DFT results

Q: What does ωB97M-V//PBE0-D3(BJ) in PySCF give for the gas-phase reaction Fe(chd)(CO)3 → Fe(chd)(CO)2 + CO (chd: 1,3-cyclohexadiene) (remark: this method missed its lab check; a ground state's spin is unsure)?
A: The bond dissociation enthalpy at 298 K is 165.6 kJ/mol.

Q: What does ωB97M(2)//PBE0-D3(BJ) give for the gas-phase reaction SiH2Cl2 → SiHCl2 + H?
A: The bond dissociation enthalpy at 298 K is 386.2 kJ/mol.

Task: estimate the r2SCAN-D4//PBE0-D3(BJ) result for the gas-phase reaction GeH4 → GeH3 + H.
Answer: bond dissociation enthalpy at 298 K 343.3 kJ/mol

Task: estimate the r2SCAN-D4//PBE0-D3(BJ) result for the gas-phase reaction SiCp(OMe)3 → SiCp(OMe)2 + OMe (remark: not checked against measurements).
Answer: bond dissociation enthalpy at 298 K 469.8 kJ/mol

Task: estimate the r2SCAN-D4//PBE0-D3(BJ) result for the gas-phase reaction RhCp(C2H4)2 → Rh(C2H4)2 + Cp (remark: not checked against measurements).
Answer: bond dissociation enthalpy at 298 K 336.0 kJ/mol

Task: estimate the r2SCAN-D4//PBE0-D3(BJ) result for the gas-phase reaction Al(NMe2)2(OiPr) → Al(NMe2)(OiPr) + NMe2 (remark: not checked against measurements).
Answer: bond dissociation enthalpy at 298 K 348.0 kJ/mol

Q: What does PBE0-D3(BJ) give for the gas-phase reaction TaCl5(CO) → TaCl5 + CO (remark: not checked against measurements)?
A: The bond dissociation enthalpy at 298 K is 41.6 kJ/mol and the reaction entropy at 298 K and 1 bar is 144 J/(mol K).

Q: What does ωB97M-V//PBE0-D3(BJ) give for the gas-phase reaction NbF5(OMe2) → NbF5 + Me2O (remark: not checked against measurements)?
A: The bond dissociation enthalpy at 298 K is 97.8 kJ/mol, the Gibbs energy of reaction at 298 K and 1 bar is 53 kJ/mol, the Gibbs energy of reaction at 500 K and 1 bar is 22 kJ/mol and the Gibbs energy of reaction at 700 K and 1 bar is -8 kJ/mol.